Calculated properties

1. Zr2CoGa3 [P63/mmc]: EV93 DOS near E_F (about ±0.4 eV) 0.946 states/eV per atom